DFT (PBEsol) run on Se3Sn2Sr [Pmc2_1] finished: arithmetic mean of the Voigt and Reuss shear moduli = 18.94 GPa, aggregate Young's modulus Y (VRH) = 49.07 GPa, Poisson's ratio (Voigt–Reuss–Hill average) = 0.295, polycrystalline longitudinal sound velocity = 3.385 km s⁻¹, polycrystalline transverse sound velocity = 1.825 km s⁻¹
PET-OMat-S (machine-learned potential) run on Sc4Co6InGa [P-3m1] finished: arithmetic mean of the Voigt and Reuss shear moduli = 32.39 GPa, aggregate Young's modulus Y (VRH) = 88.98 GPa, ω_max(Γ) of the simulation cell = 287.5 cm^-1, energy of mixing ΔE_mix (reference states: Sc2Co3Ga and Sc2Co3In, both in space group P63/mmc) = 6.693 meV per atom, Poisson's ratio (Voigt–Reuss–Hill average) = 0.373, polycrystalline longitudinal sound velocity = 4.912 km s⁻¹
PET-OMat-S (machine-learned potential) run on HfV8Mo2W [P3m1] finished: arithmetic mean of the Voigt and Reuss shear moduli = 63.15 GPa, aggregate Young's modulus Y (VRH) = 170.4 GPa, elastic stiffness c11 = 281.9 GPa, elastic stiffness c12 = 141.4 GPa, elastic stiffness c13 = 147.3 GPa, elastic stiffness c33 = 262.5 GPa
SevenNet-l3i5 (machine-learned potential) run on pyrochlore In2Ir2O7 finished: arithmetic mean of the Voigt and Reuss shear moduli = 80.63 GPa, aggregate Young's modulus Y (VRH) = 210.4 GPa, elastic stiffness c11 = 288.1 GPa, elastic stiffness c12 = 125.0 GPa, elastic stiffness c44 = 80.01 GPa, ω_max(Γ) of the simulation cell = 709.3 cm^-1